First-principles data

Calculations on V4MnRu [P4/mmm] (+1.5% shear strain between [100] and [001]) with DFT (PBEsol) yield a density of states within about 0.2 eV of the Fermi level of 0.622 states/eV per atom, an energy relative to the unstrained cell of 0.822 meV/atom and a shear stress of 1.453 GPa. With HSE06 hybrid DFT, we obtain for Mn2 S8 Ti1 V1 [P1, #1] a net moment of 0.6 μB per atom. Calculations on Al4 Ca1 Pt6 Sr1 [P6/mmm, #191] with r2SCAN-L yield a volume of 18 Å³ per atom. Calculations on Pt1 Rh1 V2 [P4/mmm, #123] with HSE06 hybrid DFT (remark: without LO-TO splitting) yield a top optical phonon of 312 cm⁻¹.